Simulation summary

Crystal & Symmetry & Method & Remark & Result \\
\hline
film of cubic Si (111) on SiO$_2$ (101) [I$\bar{4}$2d] & - & r²SCAN+rVV10 & - & work of separation 1.37 J/m²; shortest distance across 1.64 Å; interface dipole -0.510 eV \\
film of fcc Al (100) on orthorhombic InBr (010) & - & r²SCAN+rVV10 & - & shortest distance across 3.18 Å; interface dipole 0.366 eV \\
Fm-3m Al(110) on P-1 Nb2Se9(010), fit 3 & - & r²SCAN+rVV10 & - & shortest distance across 2.36 Å; interface dipole -0.912 eV \\
HfSiO$_4$ (101) covered by Cu (111) & - & r²SCAN+rVV10 & - & spacing 2.29 Å \\
film of C15 NdMg$_2$ (110) on orthorhombic K$_2$PtS$_2$ (011) & - & r²SCAN+rVV10 & this method failed a lab check: work of separation & work of separation 0.642 J/m² \\
P-62m Yb3Si5(10-10) on P213 FeSi(100) & - & r²SCAN+rVV10 & this method failed a lab check: work of separation & work of separation 2.94 J/m² \\
film of cubic GeTe (111) on zircon-type YVO$_4$ (100) & - & r²SCAN+rVV10 & - & work of separation 0.305 J/m²; shortest distance across 2.05 Å; interface dipole -0.0843 eV \\
TlTh$_2$ & I4/mcm & r2SCAN & - & bulk modulus 70 GPa \\
rhombohedral Ca$_2$Pt$_3$O$_8$ (0001)/SiC (111)A [F$\bar{4}$3m] heterostructure, lattice match 2 & - & r²SCAN+rVV10 with HSE06 band edges & - & valence offset (film less substrate) -0.522 eV; conduction offset (film less substrate) 0.217 eV \\
Fm-3m Mg2Si(111) on Fd-3m C(111) & - & r²SCAN+rVV10 with HSE06 band edges & - & conduction offset (film less substrate) -3.91 eV \\
film of tetragonal GeO$_2$ (110) on hexagonal YCuO$_2$ (11$\bar{2}$0) & - & r²SCAN+rVV10 & - & work of separation 1.01 J/m²; shortest distance across 2.42 Å; interface dipole 0.972 eV \\
GeH/antimonene heterobilayer & - & r²SCAN+rVV10 & - & binding energy 7.67 meV/Å²; spacing 2.88 Å; interface dipole -0.0235 eV \\